## molybdomenite (PbSeO<sub>3</sub>)
r2SCAN results
CBM effective mass: 0.54 m₀

## tetragonal CaZn<sub>3</sub>O<sub>4</sub> in I-42m, no. 121
r2SCAN results
CBM effective mass: 0.30 m₀

## cubic Mn<sub>2</sub>In<sub>2</sub>O<sub>7</sub> in Fd-3m, no. 227
r2SCAN results
CBM effective mass: 0.42 m₀

## CaMnAsH in P4/nmm
r2SCAN results
CBM effective mass: 1.19 m₀

## rhombohedral SbSiTe3 in #148
r2SCAN results
CBM effective mass: 0.16 m₀

## orthorhombic SrH<sub>2</sub>
r2SCAN+rVV10 results
CBM effective mass: 0.63 m₀

## WTe2 in P-6m2
r2SCAN results
CBM effective mass: 0.55 m₀

## hexagonal W<sub>2</sub>Se<sub>3</sub>S in P-6m2, no. 187
r2SCAN+D4 results
CBM effective mass: 0.79 m₀

## orthorhombic SrSc<sub>2</sub>S<sub>4</sub> in Cmcm, no. 63
r2SCAN results
CBM effective mass: 0.61 m₀

## rhombohedral SrZrN<sub>2</sub> in R-3m, no. 166
r2SCAN+rVV10 results
CBM effective mass: 0.29 m₀

## α-TiNBr in Pmmn
r2SCAN+D4 results
CBM effective mass: 0.42 m₀

## Sr3Mg5BeN6 in Cmc21
r2SCAN+rVV10 results
CBM effective mass: 0.28 m₀

## tetragonal CsBa<sub>2</sub>Ta<sub>3</sub>O<sub>10</sub> in P4/mmm, no. 123
r2SCAN results
CBM effective mass: 0.45 m₀

## Ag2Se in P4/nmm
r2SCAN results
CBM effective mass: 0.24 m₀
experiment: Ag2Se (P212121): electron mass = 0.19 m_e (in equilibrium with silver)

## KMgBi in P4/nmm
r2SCAN+rVV10 results
CBM effective mass: 0.11 m₀

## triclinic Si<sub>12</sub>O<sub>23</sub> in P1, no. 1
r2SCAN results
CBM effective mass: 0.76 m₀